formula; functional; remark; ΔH‡ (298 K, singlet path, vs. separated reactants) [kJ/mol]
the gas-phase ligand exchange SiH3I + BH3 → SiH4 + BH2I; PBE0-D3(BJ)//ωB97X-D3(BJ); not checked against measurements; 20.6